First-principles data

* bare W(110), reaction AlMe2(OiPr) → AlC4H10O* + CH3* (AlMe2(OiPr) = isopropoxodimethylaluminium) at a full inhibitor layer of butanethiol (bound by BuSH → C4H9* + S* + ½ H2; 2.7 per nm²), 1.48 nm² cell: r2SCAN+rVV10 (remark: the inhibitors move aside, over an unknown barrier) Bader charge of the reacting W atom at the transition state 0.24 e, Bader charge of the reacting Al atom at the transition state 2.14 e, Bader charge of the reacting C atom at the transition state -0.48 e